Simulation summary

formula & symmetry & theory & result \\
\hline
Cs₃NbTeS₃ & R3m & r²SCAN+SOC & valence spin splitting 25 meV; valence spin splitting coefficient α 0.11 eV Å; conduction spin splitting 0.00 meV \\
RuSbAs & Pmn21 & r²SCAN+SOC & valence spin splitting 57 meV; conduction spin splitting 52 meV \\
Na₃Bi₂SbS₆ & C2/m & r²SCAN+SOC & valence spin splitting 0.00 meV; valence spin splitting coefficient α 0.00 eV Å; conduction spin splitting 0.00 meV; conduction spin splitting coefficient α 0.00 eV Å \\
SrZnBiH & P3m1 & r²SCAN+SOC & valence spin splitting 0.00 meV; conduction spin splitting 10 meV; conduction spin splitting coefficient α 1.1 eV Å \\
RbHCl & P2₁/c & r²SCAN+SOC & valence spin splitting 0.00 meV; valence spin splitting coefficient α 0.00 eV Å; conduction spin splitting 0.00 meV; conduction spin splitting coefficient α 0.00 eV Å \\
C₁₆H₁₆N₂O₂ & P1̄ & r²SCAN+SOC & valence spin splitting 0.00 meV; valence spin splitting coefficient α 0.00 eV Å; conduction spin splitting 0.00 meV; conduction spin splitting coefficient α 0.00 eV Å \\
Rb₂TiSeS₂ & Cmcm & r²SCAN+SOC & valence spin splitting 0.00 meV; valence spin splitting coefficient α 0.00 eV Å; conduction spin splitting 0.00 meV; conduction spin splitting coefficient α 0.00 eV Å \\
wolframite-type scandium orthotantalate & - & r²SCAN+SOC & valence spin splitting 0.00 meV; valence spin splitting coefficient α 0.00 eV Å; conduction spin splitting 0.00 meV; conduction spin splitting coefficient α 0.00 eV Å \\
CaSc₂SiN₄ & Cmcm & r²SCAN+SOC & valence spin splitting 0.00 meV; valence spin splitting coefficient α 0.00 eV Å; conduction spin splitting 0.00 meV; conduction spin splitting coefficient α 0.00 eV Å \\
C₂₀H₄₀N₄P₂ & P1̄ & r²SCAN+SOC & valence spin splitting 0.00 meV; valence spin splitting coefficient α 0.00 eV Å; conduction spin splitting 0.00 meV; conduction spin splitting coefficient α 0.00 eV Å \\
indium(III) phosphide & P4₂/mnm & r²SCAN+SOC & valence spin splitting 0.00 meV; valence spin splitting coefficient α 0.00 eV Å; conduction spin splitting 0.00 meV; conduction spin splitting coefficient α 0.00 eV Å \\
Fr₃Y(AsO₄)₂ & P3̄m1 & r²SCAN+SOC & valence spin splitting 0.00 meV; valence spin splitting coefficient α 0.00 eV Å; conduction spin splitting 0.00 meV; conduction spin splitting coefficient α 0.00 eV Å \\
Cs2Ag2ZrS4 & P42/mcm & r²SCAN+SOC & valence spin splitting 0.00 meV; valence spin splitting coefficient α 0.00 eV Å; conduction spin splitting 0.00 meV; conduction spin splitting coefficient α 0.00 eV Å \\
Cs₂ZnO₂ & P2₁/c & r²SCAN+SOC & valence spin splitting 0.00 meV; valence spin splitting coefficient α 0.00 eV Å; conduction spin splitting 0.00 meV; conduction spin splitting coefficient α 0.00 eV Å \\
Cu3SbS3 & P21/c & r²SCAN+SOC & valence spin splitting 0.00 meV; valence spin splitting coefficient α 0.00 eV Å; conduction spin splitting 0.00 meV; conduction spin splitting coefficient α 0.00 eV Å \\
Ba₆RhP₂I₃ & C2/m & r²SCAN+SOC & valence spin splitting 0.00 meV; valence spin splitting coefficient α 0.00 eV Å; conduction spin splitting 0.00 meV; conduction spin splitting coefficient α 0.00 eV Å \\
BaB₂Se₄ & Cccm & r²SCAN+SOC & valence spin splitting 0.00 meV; valence spin splitting coefficient α 0.00 eV Å; conduction spin splitting 0.00 meV; conduction spin splitting coefficient α 0.00 eV Å \\
Rb2LiSbBr6 & Fm-3m & r²SCAN+SOC & valence spin splitting 0.00 meV; valence spin splitting coefficient α 0.00 eV Å; conduction spin splitting 0.00 meV; conduction spin splitting coefficient α 0.00 eV Å \\
C₁₀H₁₄O₂ & P2₁ & r²SCAN+SOC & valence spin splitting 0.00 meV; conduction spin splitting 0.00 meV \\
C₈H₄N₈Tl₂ & C2/c & r²SCAN+SOC & valence spin splitting 0.00 meV; valence spin splitting coefficient α 0.00 eV Å; conduction spin splitting 0.00 meV; conduction spin splitting coefficient α 0.00 eV Å \\
Ba2InSbS5 & Cmc21 & r²SCAN+SOC & valence spin splitting 1 meV; conduction spin splitting 0.00 meV \\
BiAl₂S₄ & P4/nnc & r²SCAN+SOC & valence spin splitting 0.00 meV; valence spin splitting coefficient α 0.00 eV Å; conduction spin splitting 0.00 meV; conduction spin splitting coefficient α 0.00 eV Å \\
Ga7Se10 & R32 & r²SCAN+SOC & valence spin splitting 19 meV; conduction spin splitting 0.00 meV; conduction spin splitting coefficient α 0.10 eV Å \\
GaSnI₂Cl & Cmcm & r²SCAN+SOC & valence spin splitting 0.00 meV; valence spin splitting coefficient α 0.00 eV Å; conduction spin splitting 0.00 meV; conduction spin splitting coefficient α 0.00 eV Å \\